kyawthuite (BiSbO₄) (C2/c, No. 15), O self-interstitial, growth conditions giving the lowest defect formation energy
functional: r²SCAN with HSE06 band edges
E_f(q = +4, EF = E_VBM): 0.49 eV
E_f(q = +3, EF = E_VBM): 1.38 eV
E_f(q = +2, EF = E_VBM): 0.95 eV

Sr2TiO(PO4)2 (Cc), Al on Ti's site, in the growth that favours it most
functional: r²SCAN with HSE06 band edges
remark: further charges may be stable
E_f(q = 0, EF = E_VBM): 1.07 eV

ordered Hf₀.₅Ti₀.₅O₂ (P1̄, No. 2), Ti self-interstitial, growth conditions giving the lowest defect formation energy
functional: r²SCAN with HSE06 band edges
remark: further charges may be stable
E_f(q = +1, EF = E_VBM): -1.25 eV

pyrochlore La₂Hf₂O₇ (Fd3̄m, No. 227), Hf self-interstitial, growth conditions giving the lowest defect formation energy
functional: r²SCAN with HSE06 band edges
remark: further charges may be stable
E_f(q = +1, EF = E_VBM): 0.55 eV

β-La₂WO₆ (P2₁2₁2₁, No. 19), La-on-W antisite defect, 4a position (0.04, 0.38, 0.13), optimal growth conditions for forming this defect
functional: r²SCAN with HSE06 band edges
E_f(q = +3, EF = E_VBM): -0.14 eV
E_f(q = +2, EF = E_VBM): 1.12 eV
E_f(q = +1, EF = E_VBM): 2.65 eV
E_f(q = -1, EF = E_VBM): 6.04 eV
E_f(q = -2, EF = E_VBM): 7.90 eV
E_f(q = -3, EF = E_VBM): 9.68 eV

Ga4Sb3As (I-42m), interstitial Sb, in the growth that favours it most
functional: r²SCAN+rVV10 with HSE06 band edges
E_f(q = +1, EF = E_VBM): 2.58 eV
E_f(q = 0, EF = E_VBM): 3.37 eV
E_f(q = -1, EF = E_VBM): 3.46 eV

Hf3 N2 O3 (Cmcm, No. 63), C incorporated on the O sublattice, 4c site (0, 0.75, 0.25), most favorable growth conditions for this defect
functional: r²SCAN with HSE06 band edges
remark: further charges may be stable
E_f(q = +4, EF = E_VBM): -2.66 eV
E_f(q = +3, EF = E_VBM): -0.73 eV
E_f(q = +2, EF = E_VBM): 0.43 eV
E_f(q = +1, EF = E_VBM): 2.20 eV
E_f(q = 0, EF = E_VBM): 4.43 eV
E_f(q = -1, EF = E_VBM): 5.72 eV

ilmenite-type CaSnO₃, Cr incorporated on the Sn sublattice, growth conditions giving the lowest defect formation energy
functional: r²SCAN with HSE06 band edges
E_f(q = +1, EF = E_VBM): -0.90 eV
E_f(q = 0, EF = E_VBM): 1.01 eV

K₆Na₃GaSb₄ (potassium sodium gallium antimonide) (P6₃/mmc, No. 194), Mn incorporated on the Ga sublattice, growth conditions giving the lowest defect formation energy
functional: r²SCAN+rVV10 with HSE06 band edges
E_f(q = +1, EF = E_VBM): 0.36 eV
E_f(q = 0, EF = E_VBM): 0.43 eV
E_f(q = -1, EF = E_VBM): 1.30 eV

Na2Ta4O11 (R-3c), Ta vacancy, site 6b at 0 0 0, in the growth that favours it most
functional: r²SCAN with HSE06 band edges
E_f(q = +3, EF = E_VBM): 2.73 eV

Bi2GeO5 (Cmc21), Ge on Bi's site, in the growth that favours it most
functional: r²SCAN with HSE06 band edges
E_f(q = +2, EF = E_VBM): -0.28 eV
E_f(q = +1, EF = E_VBM): -0.04 eV

tetragonal KHF₂, Cl incorporated on the F sublattice, growth conditions giving the lowest defect formation energy
functional: r²SCAN with HSE06 band edges
E_f(q = +1, EF = E_VBM): -1.04 eV
E_f(q = 0, EF = E_VBM): 0.78 eV

fergusonite YNbO₄, Nb self-interstitial, growth conditions giving the lowest defect formation energy
functional: r²SCAN with HSE06 band edges
E_f(q = -1, EF = E_VBM): 7.68 eV

Ca2 Ge3 O8 (C2/m, No. 12), Ca vacancy, growth conditions giving the lowest defect formation energy
functional: r²SCAN with HSE06 band edges
remark: further charges may be stable
E_f(q = +4, EF = E_VBM): 1.91 eV
E_f(q = +3, EF = E_VBM): 1.81 eV
E_f(q = +2, EF = E_VBM): 2.43 eV

beta-Ga₂O₃, Ga self-interstitial, growth conditions giving the lowest defect formation energy
functional: r²SCAN with HSE06 band edges
E_f(q = +1, EF = E_VBM): 0.96 eV

ordered Mg₀.₂Cd₀.₈Se (I4̄, No. 82), Cd self-interstitial, growth conditions giving the lowest defect formation energy
functional: r²SCAN+rVV10 with HSE06 band edges
remark: further charges may be stable
E_f(q = +2, EF = E_VBM): -1.50 eV
E_f(q = +1, EF = E_VBM): 0.35 eV
E_f(q = 0, EF = E_VBM): 2.27 eV

Ba3Bi2(PO4)4 (C2/c), La on Ba's site, site 4e at 0 0.05 0.25, in the growth that favours it most
functional: r²SCAN with HSE06 band edges
E_f(q = +1, EF = E_VBM): -2.78 eV
E_f(q = 0, EF = E_VBM): 1.09 eV
E_f(q = -1, EF = E_VBM): 5.56 eV

BiZn₂VO₆ (bismuth zinc vanadium oxide) (P1̄, No. 2), Pb incorporated on the Bi sublattice, growth conditions giving the lowest defect formation energy
functional: r²SCAN with HSE06 band edges
E_f(q = +1, EF = E_VBM): 0.32 eV

Cu₂MgO₄ (copper magnesium oxide) (I4₁/a, No. 88), Cu self-interstitial, chemical potentials set by the host's decomposition products
functional: r²SCAN with HSE06 band edges
E_f(q = +2, EF = E_VBM): 0.01 eV

BaSi6ON8 (Imm2), C on O's site, in the growth that favours it most
functional: r²SCAN with HSE06 band edges
E_f(q = +2, EF = E_VBM): -0.49 eV

ZrTiO4 (P2/c), interstitial O, in the growth that favours it most
functional: r²SCAN with HSE06 band edges
remark: further charges may be stable
E_f(q = +2, EF = E_VBM): 0.92 eV

wurtzite-derived Mg₂SbN₃ (Cmc2₁, No. 36), O incorporated on the N sublattice, Wyckoff position 8b (0.16, 0.17, 0.39), chemical potentials fixed by the host's decomposition products
functional: r²SCAN with HSE06 band edges
remark: further charges may be stable
E_f(q = +1, EF = E_VBM): -0.55 eV

luzonite-type In₀.₇₅Ga₀.₂₅As (P4̄3m, No. 215), In self-interstitial, growth conditions giving the lowest defect formation energy
functional: r²SCAN+rVV10 with HSE06 band edges
remark: further charges may be stable
E_f(q = +3, EF = E_VBM): 1.28 eV
E_f(q = +2, EF = E_VBM): 1.30 eV
E_f(q = +1, EF = E_VBM): 1.54 eV
E_f(q = 0, EF = E_VBM): 2.12 eV

F1 Mg1 Sb1 Sr1 (P4/nmm, No. 129), F-on-Sb antisite defect, growth conditions giving the lowest defect formation energy
functional: r²SCAN with HSE06 band edges
E_f(q = +2, EF = E_VBM): 0.09 eV